[HSE06] AlGaP2 (#12): shortest nearest-neighbor distance = 2.202 Å
[PBEsol] Cu5NiPt4 (#12): shortest nearest-neighbor distance = 2.532 Å
[r2SCAN] B-Ta2O5 (C2/c): shortest nearest-neighbor distance = 1.843 Å
[r2SCAN] RuYO4 (#14): shortest nearest-neighbor distance = 1.878 Å
[r2SCAN] CaFeO2Cl (C2/m) (remark: not the ground state): shortest nearest-neighbor distance = 1.876 Å
[r2SCAN] AuPd3Cr (#15) (remark: not the ground state): shortest nearest-neighbor distance = 2.750 Å
[PBEsol] FeYbGe (#12): shortest nearest-neighbor distance = 2.241 Å
[r2SCAN] MnCuSrTe3 (#11): shortest nearest-neighbor distance = 2.619 Å
[r2SCAN] Ga4Ir2Sc3 (#12): shortest nearest-neighbor distance = 2.511 Å
[PBEsol] Y2IrNi (P21/m): shortest nearest-neighbor distance = 2.538 Å
[HSE06] alpha-sodium metathioantimonite: shortest nearest-neighbor distance = 2.438 Å
[r2SCAN] monoclinic aluminium niobate (#12): shortest nearest-neighbor distance = 1.794 Å